Ta (space group P42/mnm, No. 136), Fe at a substitutional site, most stable of the symmetry-inequivalent sites by r²SCAN (remark: not checked against measurements) -> solution energy of Fe relative to bulk Fe 0.18 eV